orthorhombic ZrIr2Si (space group Cmcm, no. 63), under biaxial strain of -2.25% in the (010) plane | r2SCAN | volume per atom: 15.2 A^3/atom
CsNbCl3 (space group P63/mmc) | PET-OMat-S (machine-learned potential) | formation energy: -1.55 eV per atom
trigonal IrTeBr (space group P3m1, no. 156) | DD-RSH-CAM | calculated min. direct gap: 2.337 eV
tetragonal RuCo8 (space group I4/mmm, no. 139) | PBEsol+DMFT | largest long-lived d-shell local moment in the paramagnetic state: 0.701 μB | largest instantaneous d-shell magnetic moment: 1.622 μB | quasiparticle mass enhancement factor m*/mb: 2.143
BaTa2Sb2O11 (space group Cm) | HSE06 | calculated bandgap energy: 4.23 eV
monoclinic Ca2NbN3 (space group C2/c, no. 15), under biaxial strain of -3% in the (010) plane | r2SCAN | volume per atom: 15.1 A^3/atom
rhombohedral ordered Mg0.5Zn0.5Sc2Ag (space group R-3m, no. 166) | optB86b-vdW | density of electronic states g(E) within roughly 0.2 eV on either side of the Fermi level: 1.078 states/eV per atom
orthorhombic Fe3In2B2 (space group Cmmm, no. 65), ISPIN = 1 | r2SCAN (remark: doubtful: it includes the strain energy of another functional's geometry) | energy relative to the ferromagnetically initialized state: 476.8 meV per Fe atom
CdZrF6 (space group P-31c), -1.5% biaxial strain in the (0001) plane, other dimensions held | PET-MAD-S 1.6 (machine-learned potential) | E_strain: 0.852 meV per atom | avg. in-plane stress (+ = tension): -0.642 GPa
CaPdAgPb2 (space group I-4m2) | WC | volume per atom: 25.1 A^3/atom
orthorhombic ordered CdSn0.5Ge0.5As2 (space group Ama2, no. 40) | AM05 | density of electronic states g(E) within roughly 0.4 eV on either side of the Fermi level: 0.207 states/eV per atom
cubic HfSi3C4 (space group P-43m, no. 215), 50% unlike-species pairs, Imm2 ordering | GW (G0W0@r2SCAN) | calculated bandgap energy: 2.15 eV